First-principles data

formula & case & functional & remark & result \\
\hline
polar orthorhombic (Pca21) Hf0.5Zr0.5O2 with In on 3.12% of the cation sites and Ta on 3.12% of the cation sites & stress-free, one quasi-random Hf15Zr15InTaO64 cell & DFT (PBEsol) & - & εr^S (static, mean) 24.4; long-axis (a) static dielectric constant, strain-clamped 21.5; static dielectric tensor component ε22 at constant strain 26.9; εc at fixed strain (static, polar axis) 24.8 \\
Ti-substituted Pca2₁ HfO2, 6.25% of cation sites & (001) film, +2% epitaxial strain, one Hf30Ti2O64 SQS supercell & r²SCAN+rVV10 & not checked against measurements & εr^S (static, mean) 25.4; static relative permittivity εr along the film normal at constant strain 26.1; mean high-frequency relative permittivity 4.83; long-axis (a) static dielectric constant, strain-clamped 21.1; static dielectric tensor component ε22 at constant strain 29.1; εc at fixed strain (static, polar axis) 26.1 \\
polar o-Hf0.5Zr0.5O2 with 6.25% of the cations replaced by Gd and 1.56% of the O sites left vacant as compensation & (111) film, -2% epitaxial strain, one Hf15Zr15Gd2O63 SQS supercell & r²SCAN+rVV10 & not checked against measurements & εr^S (static, mean) 22.2; static relative permittivity εr along the film normal at constant strain 23.0; mean high-frequency relative permittivity 4.85; long-axis (a) static dielectric constant, strain-clamped 19.2; static dielectric tensor component ε22 at constant strain 23.0; εc at fixed strain (static, polar axis) 24.5 \\
perovskite CaTiO3 with 1 substitutional Al_Ti and 1 interstitial H in 8 formula units & minimum-energy configuration among those sampled, fully optimized, P1 symmetry, a ≤ b ≤ c in pseudocubic notation, monodomain, clamped-cell response at 0 K & DFT (LDA) & the same calculation in r2SCAN+rVV10 missed its lab check; the cell is polar, so this may be a frozen ferroelectric's response; r2SCAN+rVV10 overestimates undoped CaTiO3's permittivity & avg. static dielectric constant κ 95.4; static relative permittivity along the a axis 73.5; static dielectric constant along b 100; static permittivity parallel to the c axis 113 \\
t-HfO2:Ca (P42/nmc) with 6.25% Ca on the cation sublattice and 3.12% charge-compensating V_O on the O sublattice & in-plane cell vectors of the polar phase's (111) plane scaled by 0% biaxial strain, own orientation of lowest energy, one special quasi-random Hf30Ca2O62 cell & DFT (PBEsol) & the same calculation in r2SCAN+rVV10 missed its lab check; the tetragonal cell is distorted, and is tetragonal only on average & εr^S (static, mean) 29.0; strain-clamped static relative permittivity normal to the film, c axis at about 55° to the normal 29.0; minimum principal static dielectric constant (clamped, constant strain) 24.4; intermediate principal static dielectric constant at constant strain 29.3; largest principal low-frequency dielectric constant, clamped (fixed strain) 33.2 \\
monoclinic (P21/c) ZrO2 where La and Ce occupy 6.25% and 3.12% of the cation sites and compensating vacancies occupy 1.56% of the O sites & zero stress, one Zr29La2CeO63 special quasirandom structure (SQS) & DFT (LDA) & - & εr^S (static, mean) 20.8; minimum principal static dielectric constant (clamped, constant strain) 17.5; intermediate principal static dielectric constant at constant strain 21.8; largest principal low-frequency dielectric constant, clamped (fixed strain) 23.2 \\
t-ZrO2:Y (P42/nmc) with 12.5% Y on the cation sublattice and 3.12% charge-compensating V_O on the O sublattice & in-plane cell vectors of the polar phase's (111) plane scaled by 0% biaxial strain, own orientation of lowest energy, one special quasi-random Zr28Y4O62 cell & DFT (PBEsol) & the same calculation in r2SCAN+rVV10 missed its lab check; the tetragonal cell is distorted, and is tetragonal only on average & εr^S (static, mean) 35.0; strain-clamped static relative permittivity normal to the film, c axis at about 55° to the normal 31.6; minimum principal static dielectric constant (clamped, constant strain) 30.8; intermediate principal static dielectric constant at constant strain 33.7; largest principal low-frequency dielectric constant, clamped (fixed strain) 40.6 \\
tetragonal P42/nmc Hf0.5Zr0.5O2 with Lu and Ta substituting 12.5% and 12.5% of the cations, respectively & zero stress, one Hf12Zr12Lu4Ta4O64 special quasirandom structure (SQS) & DFT (r2SCAN) & the same calculation in r2SCAN+rVV10 missed its lab check & εr^S (static, mean) 46.5; minimum principal static dielectric constant (clamped, constant strain) 21.3; intermediate principal static dielectric constant at constant strain 48.3; largest principal low-frequency dielectric constant, clamped (fixed strain) 69.7 \\
Al/F co-substituted tetragonal HfO2 of space group P42/nmc, with Al on 6.25% of cation sites and F on 3.12% of anion sites & zero stress, one Hf30Al2O62F2 special quasirandom structure (SQS) & DFT (PBEsol) & the same calculation in r2SCAN+rVV10 missed its lab check; the cell is held, and may deform if free; functionals disagree widely & εr^S (static, mean) 75.6; minimum principal static dielectric constant (clamped, constant strain) 19.6; intermediate principal static dielectric constant at constant strain 80.4; largest principal low-frequency dielectric constant, clamped (fixed strain) 126.8 \\
perovskite SrTiO3 with 1 Mg for Ti and 2 Ta for Ti in 4 formula units & lowest arrangement found, stress-free, space group P1, pseudocubic axes a ≤ b ≤ c, single domain at 0 K and fixed strain & DFT (PBEsol) & the same calculation in r2SCAN+rVV10 missed its lab check; a very soft mode makes the permittivity uncertain along one axis; functionals disagree over twofold along one direction; omits the quantum motion that keeps real SrTiO3 non-polar & avg. static dielectric constant κ 820; static relative permittivity along the a axis 230; static dielectric constant along b 1560; static permittivity parallel to the c axis 660 \\
monoclinic (P21/c) ZrO2 with Al on 6.25% of the cation sites and compensating vacancies on 1.56% of the O sites, with the dopants filling adjacent cation planes in turn, normal to the polar phase's b axis & stress-free, Zr30Al2O63 cell & hybrid DFT (HSE06) & - & εr^S (static, mean) 18.9; minimum principal static dielectric constant (clamped, constant strain) 16.5; intermediate principal static dielectric constant at constant strain 19.4; largest principal low-frequency dielectric constant, clamped (fixed strain) 20.9 \\
TiO2 (anatase) & (101)-oriented film under -1% biaxial strain, space group C2/m, axes of the ideal anatase cell, single domain, 0 K, constant strain & DFT (PBEsol) & the same calculation in r2SCAN+rVV10 missed its lab check & avg. static dielectric constant κ 49.5; total (electronic + ionic) out-of-plane dielectric constant 65.0; static relative permittivity along the a axis 67.7; static dielectric constant along b 52.3; static permittivity parallel to the c axis 28.6 \\
RP Ca3Zr2O7 & (001) film at +2% biaxial strain, space group Cmc21, the ideal Ruddlesden-Popper cell's axes a ≤ b, single domain at 0 K and fixed strain & r²SCAN+rVV10 with PBEsol's Born charges and ε∞ & not checked against measurements & avg. static dielectric constant κ 28.5; total (electronic + ionic) out-of-plane dielectric constant 19.7; static relative permittivity along the a axis 32.9; static dielectric constant along b 32.9; static permittivity parallel to the c axis 19.7 \\
polar orthorhombic (Pca21) Hf0.5Zr0.5O2 with N on 1.56% of the anion sites and F on 1.56% of the anion sites & stress-free, one quasi-random Hf16Zr16O62NF cell & hybrid DFT (HSE06) & - & εr^S (static, mean) 22.4; long-axis (a) static dielectric constant, strain-clamped 19.6; static dielectric tensor component ε22 at constant strain 23.9; εc at fixed strain (static, polar axis) 23.8 \\
perovskite SrTiO3 with 1 Zr for Ti in 4 formula units & (001) film at -3% biaxial strain, space group P4, pseudocubic axes a ≤ b, single domain at 0 K and fixed strain & DFT (PBEsol) & the same calculation in r2SCAN+rVV10 missed its lab check; for one orientation of the dopants; the cell is polar, so this may be a frozen ferroelectric's response; omits the quantum motion that keeps real SrTiO3 non-polar & avg. static dielectric constant κ 66.9; total (electronic + ionic) out-of-plane dielectric constant 43.2; static relative permittivity along the a axis 78.8; static dielectric constant along b 78.8; static permittivity parallel to the c axis 43.2 \\
polar orthorhombic (Pca21) HfO2 with Al on 6.25% of the cation sites and compensating vacancies on 1.56% of the O sites & (001) film at +1% biaxial strain, one quasi-random Hf30Al2O63 cell & DFT (PBEsol) & not checked against measurements & εr^S (static, mean) 24.6; static relative permittivity εr along the film normal at constant strain 26.5; mean high-frequency relative permittivity 5.02; long-axis (a) static dielectric constant, strain-clamped 20.6; static dielectric tensor component ε22 at constant strain 26.8; εc at fixed strain (static, polar axis) 26.5 \\
t-ZrO2:Ga (P42/nmc) with 6.25% Ga on the cation sublattice and 1.56% charge-compensating V_O on the O sublattice & in-plane cell vectors of the polar phase's (111) plane scaled by -1% biaxial strain, own orientation of lowest energy, one special quasi-random Zr30Ga2O63 cell & r²SCAN+rVV10 & this method missed its lab check; functionals disagree widely & εr^S (static, mean) 43.5; strain-clamped static relative permittivity normal to the film, c axis at about 55° to the normal 52.8; minimum principal static dielectric constant (clamped, constant strain) 19.0; intermediate principal static dielectric constant at constant strain 43.1; largest principal low-frequency dielectric constant, clamped (fixed strain) 68.4 \\
polar orthorhombic (Pca21) HfO2 with Sc on 6.25% of the cation sites and Nb on 6.25% of the cation sites & zero stress, one Hf28Sc2Nb2O64 special quasirandom structure (SQS) & hybrid DFT (HSE06) & - & εr^S (static, mean) 21.9; long-axis (a) static dielectric constant, strain-clamped 19.2; static dielectric tensor component ε22 at constant strain 23.9; εc at fixed strain (static, polar axis) 22.7 \\
polar orthorhombic (Pca21) Hf0.5Zr0.5O2 with Pb on 6.25% of the cation sites and compensating vacancies on 3.12% of the O sites & stress-free, one quasi-random Hf15Zr15Pb2O62 cell & hybrid DFT (HSE06) & - & εr^S (static, mean) 23.9; long-axis (a) static dielectric constant, strain-clamped 21.7; static dielectric tensor component ε22 at constant strain 24.3; εc at fixed strain (static, polar axis) 25.6 \\
polar orthorhombic (Pca21) HfO2 with La on 6.25% of the cation sites and Mo on 3.12% of the cation sites & zero stress, one Hf29La2MoO64 special quasirandom structure (SQS) & hybrid DFT (HSE06) & - & εr^S (static, mean) 23.9; long-axis (a) static dielectric constant, strain-clamped 20.3; static dielectric tensor component ε22 at constant strain 26.1; εc at fixed strain (static, polar axis) 25.2 \\
polar o-HfO2 with 18.8% of the cations replaced by Sb and 4.69% of the O sites left vacant as compensation & zero stress, one Hf26Sb6O61 special quasirandom structure (SQS) & DFT (r2SCAN) & - & εr^S (static, mean) 24.6; long-axis (a) static dielectric constant, strain-clamped 22.0; static dielectric tensor component ε22 at constant strain 25.8; εc at fixed strain (static, polar axis) 26.2 \\
Ce-substituted Pca2₁ Hf0.5Zr0.5O2, 6.25% of cation sites & zero stress, one Hf15Zr15Ce2O64 special quasirandom structure (SQS) & DFT (PBEsol) & - & εr^S (static, mean) 25.5; long-axis (a) static dielectric constant, strain-clamped 22.3; static dielectric tensor component ε22 at constant strain 27.8; εc at fixed strain (static, polar axis) 26.5 \\
polar orthorhombic (Pca21) ZrO2 with Y on 9.38% of the cation sites and V on 9.38% of the cation sites & stress-free, one quasi-random Zr26Y3V3O64 cell & DFT (r2SCAN) & the polar phase is strongly distorted & εr^S (static, mean) 36.6; long-axis (a) static dielectric constant, strain-clamped 26.5; static dielectric tensor component ε22 at constant strain 36.1; εc at fixed strain (static, polar axis) 47.2 \\
TiO2 (anatase) & (001) film strained 50% of the way to the lattice of LaNiO3, space group I41/amd, the ideal anatase cell's axes a ≤ b, single domain at 0 K and fixed strain & DFT (LDA) & the same calculation in r2SCAN+rVV10 missed its lab check & avg. static dielectric constant κ 46.3; total (electronic + ionic) out-of-plane dielectric constant 27.4; static relative permittivity along the a axis 55.7; static dielectric constant along b 55.7; static permittivity parallel to the c axis 27.4 \\